Relaxed structures from a DFT study of Ge on B's site at the B core of the 30° Shockley partial in BAs (F-43m)

They can include metastable forms and reference structures, such as a clean host or a free molecule. Learned potentials proposed many of the starting structures, and made any amorphous part.

The defect in the dipole's cell (As288B287Ge, charge +1), relaxed in r2SCAN:
576
Lattice="18.0959 -16.6167 0.8433 17.1672 16.6167 -0.6945 0 0 13.5337" pbc="T T T"
As 10.554 7.946 -0.264
B 12.532 8.626 -0.164
B 24.254 8.642 -0.21
B 14.577 3.104 -0.057
As 14.526 5.175 -0.113
As 20.394 5.179 -0.092
B 16.482 5.864 -0.091
B 22.331 5.878 -0.136
As 16.465 7.936 -0.104
As 22.315 7.939 -0.146
B 18.419 8.624 -0.1
As 12.552 10.705 -0.14
As 18.426 10.695 -0.076
B 14.528 11.392 -0.082
B 20.378 11.383 -0.096
As 18.503 2.413 -0.019
B 20.438 3.111 -0.045
As 14.583 13.467 -0.012
As 20.405 13.454 -0.041
B 16.557 14.166 0.01
As 16.658 -0.353 0.088
B 12.798 0.333 0.077
B 18.586 0.342 0.068
B 22.642 -2.416 0.231
As 10.905 -0.386 0.152
B 10.939 -2.47 0.256
As 24.705 -5.863 0.383
B 9.05 -5.301 0.402
As 9.053 -3.281 0.397
As 26.682 -3.034 0.435
As 7.088 -5.933 0.498
B 26.68 -5.143 0.477
B 5.177 -2.473 0.608
As 5.23 -0.371 0.741
B 28.709 -2.382 0.772
B 3.349 0.353 0.827
As 34.798 -0.357 0.978
B 32.891 0.356 1.032
As 3.55 2.435 1.007
B 5.554 3.111 1.083
As 28.861 -0.3 1.152
As 5.596 5.189 1.158
B 29.117 3.189 1.297
As 29.141 5.239 1.324
B 7.581 5.853 1.321
B 9.567 8.656 1.393
As 9.649 2.365 1.499
As 27.181 2.534 1.498
As 11.565 5.168 1.496
As 23.313 5.202 1.546
B 25.238 5.936 1.458
As 13.519 7.938 1.543
As 25.233 7.977 1.458
B 11.608 3.09 1.565
B 23.347 3.135 1.593
As 17.467 5.174 1.611
B 13.53 5.862 1.56
B 19.413 5.866 1.6
As 19.394 7.933 1.588
B 15.484 8.626 1.584
B 21.34 8.623 1.558
As 15.498 10.701 1.61
As 21.341 10.684 1.576
B 17.461 11.391 1.627
As 8.096 -0.563 1.746
B 21.507 0.351 1.742
As 15.572 2.412 1.662
As 21.423 2.423 1.65
B 17.515 3.105 1.66
As 17.506 13.464 1.689
B 19.462 14.162 1.679
B 17.759 -13.471 1.845
As 13.745 -0.361 1.803
As 19.582 -0.35 1.767
As 25.389 -0.297 1.77
B 9.905 0.313 1.809
B 15.673 0.341 1.77
As 15.804 -14.17 1.856
As 17.802 -11.4 1.907
B 19.764 -10.712 1.925
B 15.866 -7.944 1.946
As 15.848 -5.877 1.935
B 17.794 -5.186 1.924
As 17.746 -3.116 1.875
B 13.837 -2.432 1.887
B 19.688 -2.422 1.873
B 13.917 -10.695 1.958
As 13.92 -8.633 1.977
As 19.779 -8.637 1.95
B 21.743 -7.952 1.993
As 21.734 -5.874 1.976
B 11.945 -5.208 1.991
B 23.697 -5.177 2.039
As 11.912 -3.142 1.95
As 23.659 -3.098 1.97
B 25.613 -2.362 2.029
As 25.695 -8.665 2.142
B 10.02 -7.974 2.081
As 10.014 -5.926 2.087
B 8.07 -2.569 2.079
As 27.678 -5.861 2.212
B 6.117 -5.251 2.214
B 27.163 0.575 2.166
As 6.13 -3.2 2.251
B 29.666 -5.199 2.377
B 6.35 0.317 2.411
As 29.71 -3.118 2.451
B 31.715 -2.442 2.526
As 2.397 -0.361 2.504
B 0.483 0.351 2.553
As 31.915 -0.356 2.694
B 30.036 0.35 2.77
As 6.558 2.386 2.768
As 30.086 2.454 2.926
B 28.167 5.927 3.036
B 8.579 3.028 3.094
B 26.203 3.295 3.144
As 8.579 5.137 3.059
As 26.203 5.3 3.135
As 10.555 7.948 3.119
B 10.555 5.851 3.152
B 22.335 5.88 3.247
As 22.317 7.941 3.238
B 12.529 8.633 3.218
B 24.259 8.639 3.175
As 12.546 10.718 3.24
As 12.618 2.401 3.306
As 24.32 2.462 3.282
B 14.572 3.101 3.33
B 20.441 3.111 3.338
As 14.524 5.173 3.272
As 20.396 5.179 3.291
B 16.48 5.863 3.293
As 16.465 7.935 3.28
B 18.42 8.625 3.284
As 18.43 10.696 3.306
B 14.523 11.396 3.303
B 20.383 11.385 3.287
As 20.421 13.458 3.34
B 18.599 0.343 3.448
B 24.352 0.371 3.398
As 18.507 2.414 3.364
As 14.571 13.472 3.372
B 16.545 14.167 3.396
As 18.711 -14.175 3.525
B 20.684 -13.476 3.55
As 16.671 -0.352 3.468
As 22.466 -0.338 3.462
B 12.739 0.333 3.482
B 14.854 -13.462 3.573
As 14.883 -11.393 3.628
As 20.736 -11.403 3.617
B 16.833 -10.705 3.609
As 16.842 -8.635 3.633
B 18.796 -7.947 3.638
As 18.781 -5.875 3.625
B 14.867 -5.189 3.626
B 20.735 -5.186 3.647
As 14.824 -3.122 3.58
As 20.688 -3.115 3.59
B 10.925 -2.458 3.644
B 16.757 -2.423 3.554
B 22.634 -2.408 3.613
As 10.808 -0.393 3.557
B 22.712 -10.724 3.68
As 11.003 -8.646 3.745
As 22.733 -8.641 3.702
B 12.944 -7.948 3.68
As 12.93 -5.888 3.671
B 24.707 -7.954 3.798
As 24.711 -5.857 3.764
B 9.026 -5.235 3.792
As 9.014 -3.169 3.79
As 26.701 -3.035 3.802
As 7.085 -5.925 3.885
B 26.688 -5.141 3.854
B 5.208 -2.477 3.989
B 27.23 0.569 3.996
B 28.737 -2.394 4.133
As 5.348 -0.39 4.1
B 3.424 0.343 4.182
As 34.762 -0.356 4.377
As 28.991 -0.319 4.405
B 32.842 0.353 4.424
As 3.564 2.43 4.382
B 5.561 3.106 4.455
As 5.601 5.187 4.536
B 29.135 3.197 4.642
As 27.213 2.521 4.714
As 29.146 5.242 4.695
B 7.584 5.853 4.702
B 9.567 8.659 4.776
As 9.622 2.355 4.889
As 11.559 5.163 4.881
As 23.312 5.202 4.933
B 13.527 5.859 4.942
B 25.241 5.928 4.852
As 13.517 7.937 4.923
As 25.234 7.972 4.853
B 21.338 8.621 4.942
As 25.519 -0.28 5.011
As 15.575 2.412 5.043
As 21.42 2.424 5.037
B 11.595 3.081 4.95
B 17.517 3.105 5.042
B 23.343 3.136 4.972
As 17.467 5.175 4.994
B 19.413 5.866 4.982
As 19.393 7.932 4.971
B 15.483 8.625 4.966
As 15.499 10.699 4.99
As 21.337 10.682 4.962
B 17.463 11.39 5.007
B 15.682 0.341 5.141
B 21.494 0.351 5.132
As 17.509 13.464 5.065
B 19.468 14.162 5.055
As 15.793 -14.172 5.242
B 17.753 -13.471 5.233
As 13.761 -0.361 5.168
As 19.575 -0.35 5.161
B 9.798 0.301 5.247
As 17.799 -11.4 5.291
B 13.919 -10.692 5.337
B 19.761 -10.709 5.309
As 19.779 -8.635 5.334
B 15.866 -7.943 5.33
As 15.848 -5.876 5.319
B 17.794 -5.185 5.308
As 11.916 -3.143 5.326
As 17.745 -3.115 5.259
As 23.676 -3.083 5.344
B 13.839 -2.432 5.264
B 19.686 -2.421 5.257
As 13.921 -8.632 5.359
B 21.745 -7.947 5.377
As 10.016 -5.93 5.449
As 21.739 -5.868 5.358
B 11.946 -5.21 5.369
B 23.705 -5.168 5.418
B 25.642 -2.346 5.385
As 25.696 -8.663 5.524
B 10.021 -7.978 5.451
B 8.043 -2.562 5.548
As 27.676 -5.857 5.595
B 6.111 -5.255 5.603
As 6.116 -3.207 5.651
B 29.661 -5.194 5.764
As 29.701 -3.11 5.839
B 31.699 -2.437 5.915
As 8.036 -0.558 5.912
As 2.425 -0.361 5.86
B 6.237 0.336 5.853
B 0.511 0.351 5.91
As 31.829 -0.344 6.098
B 29.886 0.383 6.171
As 6.532 2.397 6.163
As 30.043 2.466 6.307
As 8.574 5.139 6.444
B 28.172 5.915 6.414
B 8.569 3.033 6.482
B 26.254 3.143 6.49
As 26.234 5.219 6.5
B 10.553 5.851 6.536
As 10.554 7.947 6.501
As 24.338 2.447 6.648
B 22.331 5.878 6.63
As 22.315 7.94 6.621
B 12.531 8.629 6.598
B 24.253 8.644 6.554
As 12.551 10.71 6.616
B 24.473 0.385 6.713
As 12.628 2.403 6.686
As 18.503 2.413 6.748
B 14.576 3.105 6.711
B 20.438 3.112 6.72
As 14.526 5.176 6.654
As 20.393 5.179 6.675
B 16.481 5.865 6.677
As 16.464 7.936 6.664
B 18.419 8.624 6.668
As 18.426 10.695 6.691
B 14.527 11.394 6.681
B 20.377 11.383 6.672
As 14.581 13.469 6.745
As 20.405 13.454 6.726
As 22.531 -0.338 6.808
B 12.797 0.333 6.845
B 18.583 0.342 6.832
B 16.555 14.167 6.772
As 18.719 -14.175 6.902
B 20.691 -13.478 6.927
B 16.753 -2.424 6.937
As 10.905 -0.386 6.919
As 16.655 -0.353 6.854
B 14.834 -13.467 6.957
As 14.875 -11.396 7.011
As 20.739 -11.405 6.997
B 16.829 -10.707 6.993
As 16.841 -8.636 7.016
B 18.797 -7.946 7.021
As 18.783 -5.874 7.007
B 14.863 -5.19 7.01
B 20.739 -5.184 7.029
As 14.819 -3.121 6.964
As 20.694 -3.11 6.969
B 10.939 -2.47 7.023
B 22.646 -2.408 6.988
B 22.715 -10.727 7.061
As 10.997 -8.646 7.127
As 22.734 -8.642 7.083
B 12.941 -7.951 7.063
As 12.924 -5.888 7.055
As 24.709 -5.857 7.147
B 24.707 -7.954 7.181
B 9.05 -5.3 7.168
B 26.684 -5.137 7.239
As 9.053 -3.28 7.164
As 26.689 -3.026 7.186
As 7.088 -5.931 7.265
B 5.177 -2.472 7.375
B 28.712 -2.392 7.533
As 5.23 -0.371 7.509
B 3.348 0.353 7.593
As 34.794 -0.355 7.73
B 32.885 0.357 7.767
As 3.55 2.436 7.774
B 5.554 3.112 7.85
As 28.894 -0.312 7.875
As 5.596 5.19 7.924
B 29.122 3.188 8.05
As 29.142 5.24 8.085
B 7.582 5.853 8.088
As 27.181 2.554 8.213
B 25.243 5.927 8.201
As 25.235 7.971 8.215
B 9.566 8.657 8.159
As 9.649 2.365 8.267
B 11.608 3.091 8.332
B 23.355 3.129 8.348
As 11.564 5.169 8.263
As 23.317 5.198 8.308
B 13.529 5.864 8.326
As 13.518 7.941 8.308
B 21.34 8.622 8.325
As 21.341 10.684 8.344
As 15.572 2.412 8.429
As 21.427 2.422 8.412
B 17.516 3.105 8.427
As 17.467 5.174 8.378
B 19.414 5.865 8.367
As 19.394 7.933 8.355
B 15.483 8.628 8.351
As 15.497 10.703 8.375
B 17.459 11.392 8.393
B 19.46 14.162 8.445
As 8.095 -0.563 8.516
As 19.586 -0.35 8.525
As 25.364 -0.31 8.467
B 15.674 0.341 8.537
B 21.513 0.351 8.486
As 17.503 13.466 8.454
As 15.8 -14.17 8.616
B 17.757 -13.471 8.611
As 17.747 -3.115 8.64
B 19.69 -2.422 8.636
As 13.745 -0.361 8.571
B 9.905 0.313 8.577
As 17.801 -11.4 8.672
B 13.917 -10.695 8.722
B 19.763 -10.712 8.691
As 13.92 -8.633 8.742
As 19.779 -8.637 8.716
B 15.866 -7.944 8.712
As 15.849 -5.877 8.701
As 21.734 -5.874 8.741
B 17.794 -5.185 8.689
As 11.912 -3.142 8.717
As 23.658 -3.098 8.731
B 13.837 -2.432 8.653
B 27.17 0.56 8.651
B 10.022 -7.976 8.844
B 21.744 -7.952 8.759
B 11.945 -5.209 8.757
B 23.698 -5.177 8.803
B 8.07 -2.569 8.847
B 25.613 -2.364 8.78
As 25.695 -8.664 8.907
As 10.015 -5.928 8.852
As 27.679 -5.86 8.976
B 6.117 -5.252 8.981
As 6.13 -3.2 9.018
B 29.67 -5.211 9.139
As 29.721 -3.139 9.206
B 6.349 0.317 9.178
B 31.722 -2.445 9.288
As 2.392 -0.36 9.268
B 0.476 0.351 9.314
As 31.944 -0.355 9.438
B 30.068 0.352 9.505
As 6.557 2.386 9.535
As 30.082 2.459 9.69
As 8.579 5.137 9.825
B 28.171 5.928 9.8
B 8.579 3.028 9.861
B 26.201 3.305 9.889
As 26.201 5.312 9.886
B 10.555 5.851 9.919
As 10.554 7.948 9.886
B 24.262 8.632 9.938
As 24.32 2.461 10.049
As 14.524 5.174 10.038
B 22.339 5.876 10.012
As 16.464 7.936 10.046
As 22.318 7.938 10.003
B 12.53 8.631 9.985
As 12.548 10.714 10.008
B 24.341 0.361 10.14
As 12.619 2.401 10.073
As 18.51 2.414 10.13
B 14.572 3.102 10.096
B 20.445 3.109 10.103
As 20.399 5.178 10.057
B 16.48 5.864 10.06
B 18.419 8.625 10.051
As 18.429 10.697 10.073
B 14.523 11.396 10.071
B 20.383 11.386 10.054
As 14.572 13.473 10.141
As 20.419 13.458 10.106
As 16.675 -0.352 10.234
As 22.452 -0.342 10.212
B 12.74 0.332 10.249
B 18.607 0.343 10.212
B 16.546 14.168 10.164
As 18.708 -14.175 10.29
B 14.853 -13.461 10.34
B 20.683 -13.476 10.316
As 14.825 -3.121 10.347
B 16.759 -2.423 10.32
As 10.809 -0.393 10.324
As 14.884 -11.391 10.394
As 20.735 -11.404 10.383
B 16.834 -10.705 10.375
B 22.711 -10.725 10.446
As 16.842 -8.634 10.399
B 12.946 -7.947 10.446
B 18.796 -7.948 10.404
As 12.93 -5.886 10.437
As 18.78 -5.876 10.391
B 14.869 -5.189 10.393
B 20.734 -5.19 10.413
As 20.684 -3.118 10.355
B 10.925 -2.458 10.411
B 22.631 -2.415 10.376
As 11.005 -8.644 10.51
As 22.732 -8.642 10.468
As 24.709 -5.86 10.531
B 24.707 -7.956 10.564
As 7.087 -5.929 10.65
B 9.026 -5.237 10.558
B 26.689 -5.143 10.622
As 9.014 -3.17 10.557
As 26.7 -3.031 10.573
B 5.207 -2.477 10.756
Ge 27.218 0.517 10.751
B 28.774 -2.456 10.909
As 5.345 -0.39 10.867
B 3.419 0.343 10.948
As 34.763 -0.355 11.145
As 3.563 2.429 11.149
As 29.239 -0.435 11.206
B 32.843 0.354 11.195
B 5.56 3.105 11.222
As 5.6 5.186 11.302
B 29.163 3.228 11.424
As 29.163 5.269 11.466
B 7.583 5.851 11.469
B 9.565 8.656 11.544
As 27.206 2.71 11.551
As 11.559 5.163 11.648
B 25.244 5.923 11.622
As 25.236 7.97 11.62
As 9.622 2.355 11.656
B 11.595 3.081 11.717
B 23.346 3.133 11.745
As 23.314 5.2 11.701
B 13.527 5.859 11.71
B 19.414 5.865 11.748
As 13.517 7.937 11.692
As 19.394 7.931 11.737
B 15.483 8.625 11.734
B 21.339 8.62 11.707
As 21.338 10.681 11.728
As 15.576 2.412 11.809
As 21.422 2.422 11.805
B 17.518 3.105 11.808
As 17.468 5.174 11.76
As 15.499 10.699 11.758
B 17.462 11.391 11.775
As 17.509 13.464 11.834
B 19.467 14.162 11.823
As 13.763 -0.361 11.934
As 19.58 -0.35 11.93
As 25.332 -0.38 11.869
B 15.685 0.341 11.907
B 21.504 0.35 11.903
As 15.793 -14.171 12.011
B 17.752 -13.472 12
As 17.746 -3.114 12.026
B 13.84 -2.432 12.031
B 19.689 -2.422 12.025
B 9.797 0.301 12.014
As 17.798 -11.401 12.059
B 13.933 -10.678 12.105
B 19.76 -10.712 12.076
As 13.927 -8.623 12.127
As 19.776 -8.639 12.101
B 21.74 -7.956 12.144
B 15.871 -7.938 12.097
As 15.85 -5.873 12.086
As 21.729 -5.881 12.125
B 11.947 -5.21 12.135
B 17.795 -5.184 12.075
As 11.916 -3.143 12.093
As 23.649 -3.12 12.117
B 10.022 -7.979 12.218
As 10.016 -5.931 12.216
B 23.691 -5.192 12.187
B 25.611 -2.413 12.176
As 25.695 -8.665 12.291
B 8.043 -2.562 12.314
As 27.675 -5.86 12.367
B 6.112 -5.258 12.369
As 6.116 -3.209 12.417
B 29.665 -5.213 12.542
As 29.711 -3.139 12.632
As 2.422 -0.361 12.629
B 6.235 0.335 12.618
B 31.706 -2.44 12.693
As 8.036 -0.559 12.678
B 0.507 0.352 12.682
As 31.862 -0.345 12.9
As 6.531 2.397 12.929
B 29.927 0.386 13.002
As 30.049 2.472 13.09
B 8.568 3.033 13.249
As 8.574 5.138 13.211
B 28.174 5.921 13.19
B 26.235 3.172 13.331
As 26.226 5.243 13.296
B 10.553 5.85 13.303
As 24.329 2.45 13.432
As 12.628 2.402 13.452
As 22.515 -0.342 13.606
B 24.448 0.388 13.567
As 18.718 -14.175 13.67
B 14.839 -13.465 13.729
B 20.691 -13.479 13.694
As 14.819 -3.12 13.732
As 20.689 -3.114 13.74
B 16.754 -2.423 13.705
As 14.879 -11.393 13.782
As 20.738 -11.406 13.764
B 16.831 -10.706 13.761
B 22.714 -10.729 13.828
As 16.842 -8.635 13.784
B 12.943 -7.948 13.832
B 18.796 -7.947 13.788
As 12.925 -5.886 13.823
As 18.782 -5.875 13.775
B 14.864 -5.188 13.777
B 20.737 -5.187 13.797
As 10.998 -8.641 13.897
As 22.732 -8.645 13.851
B 24.705 -7.958 13.949
